HSE06-D3(BJ)//r2SCAN+rVV10 with a CCSD(T) cluster correction run on α-cristobalite SiO2(101) surface with 4.9 single silanol groups/nm², reaction O-SiH2(NEt2)* + NH3 → O-SiH(NH2)(NEt2)* + H2 (co-reactant's ligand exchange; following O-H* + SiH2(NEt2)2 → O-SiH2(NEt2)* + HNEt2; the grafted Si is bonded to one O of the surface), 1.63 nm² surface cell (remark: not checked against measurements) finished: reactant Ead (negative for exothermic adsorption) = -0.69 eV, reaction energy with reactants and products at infinite separation = -0.68 eV, ΔE_rxn from separated reactants to products still adsorbed on the surface = -0.76 eV, energy of desorption of the volatile reaction product = 0.08 eV
HSE06-D3(BJ)//r2SCAN+rVV10 with a ωB97M-V cluster correction run on H/Ge(100)-(2×1) with H-Ge-Ge-H dimers, etch step (*Ge)2(*GeH)Ge• + CF3I(g) → (*Ge)2(*GeH)GeI + CF3(g) (the dangling bond taking I from CF3I), 1.28 nm² supercell (remark: not checked against measurements) finished: initial-state adsorption energy Ead (negative for binding) = -0.24 eV, ΔE_rxn with reactants and products at infinite separation = -0.38 eV, E(adsorbed products) − E(separated reactants) = -0.47 eV, E_des of the gaseous product = 0.10 eV